First-principles data

zinc-blende AlP in #216 / r²SCAN+rVV10 / crystallographic density D_x: 2.35 g cm⁻³ / E_coh per atom: 4.37 eV per atom [experimental value: density 2.38 g/cm³ (zincblende), cohesive energy 4.26 eV per atom (bulk 3D crystal)]
cerium iridium germanide CeIrGe in #62, (2 1 0) slab / DFT-r2SCAN / γ_surf: 1.1 J/m^2
NbSi15B8P8 in #5 / r²SCANh / E_form: -0.1 eV per atom
magnesium gallium oxide Mg3Ga2O6 in #139 / DFT-r2SCAN / magnetic moment per atom: 0.0 Bohr magnetons per atom
Zn3SeS2 in #9 / DFT-HSE06 / theoretical energy band gap: 3.0 eV
orthorhombic ZnGeN2 in #33, atoms: as cut / DD-RSH-CAM / theoretical DD-RSH-CAM band gap: 3.81 eV [experimental value: band gap 3.3 eV (approximate value)]
behierite (TaBO4) / DFT-r2SCAN / average LO phonon energy: 95 meV
In2Cr3O8 in C2/m / DFT-r2SCAN / theoretical energy band gap: 0.0 eV